First-principles data

## orthorhombic CaCu2C2 (calcium copper carbide) in Fddd, using the CaRu2C2 cell parameters
GGA-PBEsol results
λ: 1.008
mean free path of electrons at 300 K: 2.154 nm

## MnRu3Ga2 in P-3m1
GGA-PBEsol results
transverse sound velocity v_t of the polycrystalline aggregate: 3.365 km/s
Debye temperature (elastic): 473.9 K

## rhombohedral In6AlN7 (indium aluminum nitride) in R3m
r²SCAN results
computed direct band gap: 0.155 eV

## tetragonal intermetallic Ti5Ru in P4/mmm
HSE results
second-order elastic constant C33: 186.5 GPa
second-order elastic constant C44: 84.09 GPa
Poisson's ratio (Hill): 0.275
polycrystalline P-wave velocity: 6.505 km/s
transverse sound velocity v_t of the polycrystalline aggregate: 3.624 km/s
Debye temperature (elastic): 474.2 K

## tetragonal NbTiGe (niobium titanium germanide) in I4/mmm
HSE results
computed bandgap energy: 0.00 eV

## trigonal intermetallic CoNi3Pd2 in P3m1, using the CoNi3Cu2 cell parameters
TASK results
magnetic moment: 0.74 μ_B/atom

## A15 Cr3Si, ε_biax = -3.6% in the (110) plane, all other strains zero
v2-sregTM results
DOS within ~0.2 eV of E_F: 0.614 states/eV per atom

## cubic ordered Ta0.5Nb0.5W in Fm-3m
r²SCAN results
cell volume per atom: 16.8 Å³ per atom

## orthorhombic ordered Ga0.5Al0.5Se in Pnma
GGA-PBEsol results
ε_s: 21.1

## WHf2O6 in C2
PET-OMat-S (machine-learned potential) results
cell volume per atom: 22.5 Å³ per atom

## CuAu-ordered InGaP2 in P-4m2
GGA-PBEsol results
basal-plane (⊥ c) lattice thermal conductivity at T = 300 K: 58.63 W/m·K
c-axis lattice thermal conductivity at 300 K: 50.83 W/m·K

## monoclinic intermetallic PdCu2 in C2/m
HSE results
computed bandgap energy: 0.00 eV

## cubic MgLu3O (magnesium lutetium oxide) in Pm-3m, +2% (111) biaxial strain
r2SCAN+D4 results
DOS within ~0.2 eV of E_F: 0.508 states/eV per atom

## tetragonal intermetallic TiCoAl in I4mm, -0.5% axial strain in the [001] direction
GGA-PBEsol results
DOS within ~0.2 eV of E_F: 0.941 states/eV per atom
average Fermi velocity: 2.270 10⁵ m/s
ħω_p (directional average): 3.453 eV
in-plane Drude plasma frequency: 3.318 eV
c-axis unscreened plasma energy: 3.708 eV
direction-averaged ρλ: 12.43 10⁻¹⁶ Ω m²

## orthorhombic ordered BeZnS0.5Te1.5 in Pmm2
MS-PBEl results
CBM effective mass: 0.28 m0

## 2H-TaTe2
SCAN results
remark: doubtful: it includes the strain energy of another functional's geometry
E_form: -0.32 eV/atom

## monoclinic Ga5InSe3Te3 in Cm
rVV10 results
E_form: -0.41 eV/atom

## orthorhombic Be2CN4Si in I212121
GGA-PBEsol results
compression modulus: 261 GPa

## rhombohedral intermetallic Au2PdSn in R3m
HSE results
computed bandgap energy: 0.00 eV

## trigonal ordered MoS0.5SeTe0.5 in P3m1, using the Hf2SSe2Te cell parameters
PBEsol+SOC results
computed bandgap energy: 0.00 eV

## rhombohedral Na2PdO2 (sodium palladium oxide) in R-3m
GGA-PBEsol results
remark: without LO-TO splitting
highest optical phonon frequency at Γ: 389 cm^-1

## tetragonal As2CsMg4P in P4/mmm, +1% (100) biaxial strain
MACE-MPA-0 (machine-learned potential) results
cell volume per atom: 27.4 Å³ per atom

## tetragonal CoGe2 (cobalt germanide) in I4/mcm
r²SCAN results
E_form: 0.05 eV/atom

## rhombohedral ordered Mg0.5Zn0.5Se in R3m, at a pressure of 1.5 GPa
PET-OMat-S (machine-learned potential) results
κ_l,avg (300 K): 11.90 W/m·K
basal-plane (⊥ c) lattice thermal conductivity at T = 300 K: 12.31 W/m·K
c-axis lattice thermal conductivity at 300 K: 11.06 W/m·K
average κ_L at 300 K (isotopically pure): 12.50 W/m·K